First-principles data

r2SCAN+rVV10 run on vitreous InGaZnO4, reaction Ga-O + H2 → Ga-H + H-O of one molecule with one Ga-O bond, at one 1.84 Å bond picked for a low product, with the attacked Ga bonded to 4 O, and the leaving O to 2 Ga and 1 Zn at angles of 89° and 96° to the bond, with the molecule beside it, before it reacts (remark: a learned potential made the glass) finished: q_Bader(attacked Ga) = 1.88 e, net Bader charge on the departing O = -1.29 e, Bader charge of the molecule-derived attacking H = -0.01 e, AIM charge on the hydrogen atom being transferred = 0.00 e